Computed values

1. blue gold (AuIn₂), uniaxial strain ε = -0.8% along [111]: DFT-r2SCAN lowest ω_opt(Γ) (< 0 if imaginary) 114.8 1/cm
2. AuCu₂SbS₄ [I4̄2m], uniaxial strain ε = +1% along [001]: r2SCAN+SOC density of states within about 0.2 eV of the Fermi energy 0.098 states/eV per atom
3. K₂MgZn₂Se₄ [C2/m]: DFT-r2SCAN heat of formation -1.20 eV per atom
4. NbTiC₂ [Pmmn], lattice fixed to that of ZrTiC₂: DFT-r2SCAN intrinsic resistivity at 300 K 36.9 μΩ-cm
5. NbMnIrNi [Pmmm]: DFT-PBEsol heat of formation -0.32 eV per atom
6. hexagonal Mn₃Ge: DFT-r2SCAN atomic volume 14.1 Å³ per atom
7. CaCAs2 [R-3m]: DFT (LDA) elastic stiffness constant C44 -2.01 GPa
8. CdPO2Cl [P21/m]: OFR2 m_e* 1.18 m_0